[SevenNet-l3i5 (machine-learned potential)] cubic K2CuBiCl6 (Fm-3m): volume = 28.6 Å^3/atom
[PBEsol] monoclinic GaAlO3 (C2/m): volume = 9.9 Å^3/atom
[PBEsol] tetragonal InScAl2N4 (P-42m): volume = 12.5 Å^3/atom
[PET-MAD-S 1.6 (machine-learned potential)] HgBe3S4 (Pm), at 4.5 GPa: volume = 16.1 Å^3/atom